Simulation summary

With r2SCAN+SOC, we obtain for tetragonal ordered Ba$_{0.5}$Ca$_{0.5}$TiO$_3$ in P4/mmm, No. 123 (uniaxial strain ∥ [001]: +2%) a mean atomic volume of 12 Å3/atom.